DFT results

monoclinic C₅H₅NCl₂ [P2₁/m] | r²SCAN+rVV10 | bulk over shear modulus: 2.47 | longitudinal sound speed: 3.78 km/s | transverse sound speed: 1.94 km/s | mean sound speed: 2.17 km/s | Debye temperature: 286 K | minimum lattice thermal conductivity: 0.83 W/(m K)
PrAgAl2 [R-3m] | r2SCAN (remark: metallic, and in good metals electrons carry most of the heat) | bulk over shear modulus: 1.95 | longitudinal sound speed: 4.80 km/s | transverse sound speed: 2.65 km/s | mean sound speed: 2.95 km/s | Debye temperature: 320 K | minimum lattice thermal conductivity: 0.74 W/(m K)